Within RPA@r2SCAN, Tl2ICl (Pm) is found to have an energy of mixing from TlI and TlCl in the Cmcm structure of 45.90 meV/atom.